Computed values

## Pt8Ga (I4/mmm)
PET-OMat-S (machine-learned potential) results
bulk modulus: 228 GPa

## Ni2PtPdCo2Fe6 (Cm)
EAM (force field) results
speed of sound (shear waves, polycrystal): 2.040 km/s
θ_D from the mean sound velocity: 300.3 K

## MnSrF6 (R-3m), (11-20) surface, 7.1 Å thick film
r2SCAN meta-GGA results
magnetic moment: 0.38 μ_B/atom

## ordered Ge0.5Si3.5C (R3m)
HSE06 hybrid DFT results
DOS near E_F (about ±0.4 eV): 0.037 states/eV per atom

## SnInAu4Sb2 (I4/mmm), (100) surface, 11.3 Å thick film
MS-B86bl results
workfunction: 4.41 eV

## ordered Ga0.25Al0.75As (I-42m), neutral Vac_As center, 32-site supercell
AM05 results
remark: doubtful: the moment doesn't fit the electron count, so bands are partly filled on this k-mesh
net magnetic moment of the simulation cell (spin only): 0.699 μB
highest spin magnetic moment among all atomic sites: 0.088 μB

## Sn2Zn2Cu4CSe7 (Cm), dopants on mutually distant sites
mBEEF results
remark: doubtful: it includes the strain energy of another functional's geometry
defect pairing energy (negative when pairing is favourable): -0.082 eV

## Al2Mo3Ti3 (R32)
r2SCAN meta-GGA results
DOS near E_F (about ±0.2 eV): 1.063 states/eV per atom

## L12 Cu3Ag, (111) surface, 4.3 Å thick film
r2SCAN meta-GGA results
DOS near E_F (about ±0.2 eV): 0.282 states/eV per atom

## NiMoTi2 (P4/mmm)
r2SCAN meta-GGA results
DOS near E_F (about ±0.4 eV): 0.870 states/eV per atom

## Ca3Bi2Sb (P63/mcm), (10-10) surface, 14.3 Å film
vdW-DF-cx results
computed E_g: 0.00 eV

## NbPdSi (Pnma), (110) surface, 6.5 Å film
r2SCAN meta-GGA results
mean distance to the closest neighbouring atom: 2.439 Å
film thickness t from the outermost nuclear positions: 5.642 Å
minimum nearest-neighbour distance: 2.317 Å

## SnGa4In3Ba2 (P-4m2), neutral In_Ga center (site 3 of 3), pure-element reservoirs, 30-atom supercell
SG4 results
remark: doubtful: it includes the strain energy of another functional's geometry
E_form: 0.10 eV

## TiO2-II, (110) surface, 7.0 Å thick film
GGA-PBEsol results
specific surface energy: 0.88 J/m2
measured: TiO2 (rutile, P42/mnm): mean surface energy = 2.2 J/m² (surface enthalpy)

## Sb2Se2Te (R-3m)
r²SCAN+rVV10 results
lattice parameter a: 4.118 Å
lattice parameter c: 29.49 Å
measured: a = 4.115 Å (tetradymite type)

## AlGa3In4As8 (Pm), neutral Vac_As center (site 7 of 8), pure-element reservoirs, 32-atom supercell
SOGGA results
remark: doubtful: it includes the strain energy of another functional's geometry
E_form: 2.57 eV